- Mo1 Ta5 (Cmmm, #65): N12 mean atomic volume 17 A^3/atom
- Br6 Sn1 Zn1 (R-3, #148): LDA mean atomic volume 26 A^3/atom
- B1 Co1 Pt1 Y2 (P4/mmm, #123), +1.5% biaxial strain parallel to (110): HSE06 wavenumber of the lowest-lying optical phonon at the Brillouin zone centre (negative if imaginary) -63.62 cm^-1
- Cl6 Ge1 K2 Zn1 (R3, #146): AM05 formation enthalpy -1.3 eV/atom